First-principles data

r2SCAN+D3(BJ) gives In4SeS3 (space group P-3m1) (+1% biaxial strain in the (0001) plane) a computed band gap of 0.98 eV.

PBEsol predicts that Ga2InN3 (space group C2221) has a computed band gap of 0.76 eV.

PBE predicts that hcp Ti (uniaxial strain ∥ [11-20]: +1.5%) has a computed band gap of 0.00 eV. In experiments on unstrained Ti (P63/mmc), the band gap is 0 eV (a metal, no gap).

GW (G0W0 from PBE) gives Al2TeSe (space group R3m) a computed band gap of 1.57 eV.